First-principles data

## wurtsalt ZnZrN2
HSE06 with spin-orbit coupling results
spin splitting at the conduction edge in HSE06: 4 meV
band gap with spin-orbit coupling in HSE06: 3.18 eV
spin splitting at the valence edge in HSE06: 0.000 meV
linear coefficient of the valence edge's spin splitting in HSE06: 0.02 eV Å
excess of the least direct gap over the band gap with spin-orbit coupling in HSE06: 0.73 eV
valley splitting of the valence edge in HSE06: 0.000 meV

## lanthanum metaphosphate (LaP3O9) [C2221, orthorhombic]
HSE06 with spin-orbit coupling results
spin splitting at the conduction edge in HSE06: 0.000 meV
band gap with spin-orbit coupling in HSE06: 7.56 eV
spin splitting at the valence edge in HSE06: 0.000 meV
linear coefficient of the valence edge's spin splitting in HSE06: 0.01 eV Å
linear coefficient of the conduction edge's spin splitting in HSE06: 0.00 eV Å
excess of the least direct gap over the band gap with spin-orbit coupling in HSE06: 0.00 eV